Computed values

Calculations on Ni3Pt3Mo (0001) (#176) (8.6-Å-thick slab) with r2SCAN meta-GGA yield a mean distance to the nearest neighbour of 2.517 Å, a distance between the film's outermost nuclei of 6.549 Å and a shortest distance between two atoms of 2.463 Å. With r2SCAN meta-GGA, we obtain for the (100) surface of WVO4 (Pmn21) (4.2 Å film) a mean distance to the nearest neighbour of 1.818 Å, a distance between the film's outermost nuclei of 5.895 Å and a shortest distance between two atoms of 1.702 Å. With DFT (PBEsol), we obtain for the (110) surface of CrCo5Al4 (P4/mmm) (8.0 Å film) a mean distance to the nearest neighbour of 2.387 Å, a distance between the film's outermost nuclei of 6.260 Å and a shortest distance between two atoms of 2.268 Å. With r2SCAN meta-GGA, we obtain for AlCo2W (110) (#123) (3.8-Å-thick slab) a mean distance to the nearest neighbour of 2.444 Å, a distance between the film's outermost nuclei of 2.219 Å and a shortest distance between two atoms of 2.436 Å. Calculations on Hf3Si2 (100) (#127) (17.4-Å-thick slab) with r2SCAN meta-GGA yield a mean distance to the nearest neighbour of 2.614 Å, a distance between the film's outermost nuclei of 16.16 Å and a shortest distance between two atoms of 2.412 Å. With r2SCAN+D3(BJ), we obtain for a sheet of MoReS3Se (Cm) (1 layer) a mean distance to the nearest neighbour of 2.401 Å, a height between the outermost atoms of 3.388 Å, a lattice constant a of 3.165 Å and a lattice constant b of 5.557 Å. With DFT (PBEsol), we obtain for a (001) film of Sc2ZrN3 (about 10 Å thick ({110} on the underlying cubic axes), with Y for the outermost Sc) a mean distance to the nearest neighbour of 2.201 Å, a height between the outermost atoms of 8.231 Å and a distance from a replaced site to the nearest atom of the rest of the film of 2.262 Å. With DFT (PBEsol), we obtain for a (100)-oriented slab of In5Nb2 (about 10 Å thick, with zinc in place of the outermost indium) a mean distance to the nearest neighbour of 2.827 Å, a height between the outermost atoms of 8.708 Å and a distance from a replaced site to the nearest atom of the rest of the film of 2.675 Å. With r2SCAN meta-GGA, we obtain for In2Mg3Ca3 (10-10) (#189) (6.9-Å-thick slab) a mean distance to the nearest neighbour of 3.122 Å, a distance between the film's outermost nuclei of 5.343 Å and a shortest distance between two atoms of 3.017 Å. With r2SCAN meta-GGA, we obtain for the (100) surface of Ti5Ge (Cmmm) (5.8 Å film) a mean distance to the nearest neighbour of 2.705 Å, a distance between the film's outermost nuclei of 3.891 Å and a shortest distance between two atoms of 2.671 Å. Calculations on ordered Ga0.75Al0.25N (010) (#8) (4.7-Å-thick slab) with r2SCAN meta-GGA yield a mean distance to the nearest neighbour of 1.853 Å, a distance between the film's outermost nuclei of 3.264 Å and a shortest distance between two atoms of 1.791 Å. Calculations on the (11-20) surface of SrMgPd2 (R-3m) (9.0 Å film) with r2SCAN meta-GGA yield a mean distance to the nearest neighbour of 2.754 Å, a distance between the film's outermost nuclei of 6.735 Å and a shortest distance between two atoms of 2.622 Å. With r2SCAN meta-GGA, we obtain for the (110) surface of Nb5W4Mo (P4/mmm) (4.5 Å film) a mean distance to the nearest neighbour of 2.649 Å, a distance between the film's outermost nuclei of 2.442 Å and a shortest distance between two atoms of 2.639 Å. With r2SCAN meta-GGA, we obtain for GaIn2Te3 (110) (#139) (9.1-Å-thick slab) a mean distance to the nearest neighbour of 2.995 Å, a distance between the film's outermost nuclei of 6.503 Å and a shortest distance between two atoms of 2.874 Å. Calculations on ZnSrO2 (010) (#62) (8.3-Å-thick slab) with HSE06 hybrid DFT yield a mean distance to the nearest neighbour of 2.024 Å, a distance between the film's outermost nuclei of 6.576 Å and a shortest distance between two atoms of 1.826 Å. With r2SCAN meta-GGA, we obtain for Sn2Ti6O (111) (#225) (4.8-Å-thick slab) a mean distance to the nearest neighbour of 2.259 Å, a distance between the film's outermost nuclei of 2.970 Å and a shortest distance between two atoms of 2.056 Å.